Calculated properties

We ran GGA-PBEsol on ordered Ge0.375Si0.625 (Pmm2) and found that its bulk modulus B0 is 84 GPa.

We ran GGA-PBE on ordered Sn0.5Ge0.5Se (P4/mmm) and found that its bulk modulus B0 is 53 GPa.

We ran GGA-PBEsol on CuAu-type In0.5Ga0.5As and found that its bulk modulus B0 is 61 GPa.

Experiment gives SiC (F-43m) a bulk modulus of 224 GPa (β (cubic)). When beta-carborundum is calculated with GGA-PBEsol, the bulk modulus B0 is 221 GPa.

We ran GGA-PBEsol on Mg2GeSiO6 (R3) and found that its bulk modulus B0 is 189 GPa.

We ran PET-OMAD-S (machine-learned potential) on Nb2MoCN2 (P3m1) and found that its bulk modulus B0 is 277 GPa.

Experimentally, Ni (Fm-3m) has a bulk modulus of 186 GPa (fcc). We ran GGA-PBEsol on nickel and found that its bulk modulus B0 is 227 GPa.

When 1T-HfSe2 (P-3m1) is calculated with DFT-LDA, the bulk modulus B0 is 36 GPa.

We ran GGA-PBEsol on Al2InN3 (P3m1) (using the GaAl2N3 cell parameters) and found that its bulk modulus B0 is 268 GPa.

Measurements on unstrained CdTe (4-coordinated) find a bulk modulus of 42 GPa. We ran PET-OMat-S (machine-learned potential) on cadmium(II) telluride (Fm-3m) (using the MnTe cell parameters) and found that its bulk modulus B0 is 112 GPa.

When BiLiTeO6 (Imma) is calculated with PET-MAD-S 1.6+D3(BJ) (machine-learned potential), the bulk modulus B0 is 88 GPa.

We ran PET-OMat-S (machine-learned potential) on NiSnN2 (P3m1) and found that its bulk modulus B0 is 147 GPa.

We ran MACE-MPA-0 (machine-learned potential) on B2NP (P3m1) and found that its bulk modulus B0 is 187 GPa.

We ran PET-OMAD-S (machine-learned potential) on TaK2AsO6 (Fm-3m) and found that its bulk modulus B0 is 185 GPa.

When Pt3Sc (Pm-3m) (using the GdPt3 cell parameters) is calculated with MACE-MPA-0 (machine-learned potential), the bulk modulus B0 is 122 GPa.

When InMnCl3 (R3m) is calculated with GGA-PBEsol (remark: not the ground state), the bulk modulus B0 is 34 GPa.

When L12 Pd3Ti is calculated with r²SCAN, the bulk modulus B0 is 199 GPa.

We ran PET-OMat-S (machine-learned potential) on MoZrN2 (P-3m1) and found that its bulk modulus B0 is 258 GPa.

We ran PET-OMAD-S (machine-learned potential) on AlGaIn6N8 (Pm) and found that its bulk modulus B0 is 141 GPa.

When ordered Ge0.5Si2.5N4 (R-3m) is calculated with GFN1-xTB (tight binding), the bulk modulus B0 is 232 GPa.

When ordered Hf0.25Zr0.75S2 (R-3m) is calculated with SevenNet-0 (machine-learned potential), the bulk modulus B0 is 128 GPa.

Experiment gives CdS (hexagonal, P63mc) a bulk modulus of 59 GPa (293 K, polycrystal average from single-crystal data). When zinc-blende cadmium(II) sulfide (F-43m) is calculated with GGA-PBEsol, the bulk modulus B0 is 62 GPa.

When Nb3W (P4/mmm) (using the WMo3 cell parameters) is calculated with PET-OMat-S (machine-learned potential), the bulk modulus B0 is 312 GPa.

We ran PET-MAD-S 1.6 (machine-learned potential) on In4As3P (P-43m) and found that its bulk modulus B0 is 58 GPa.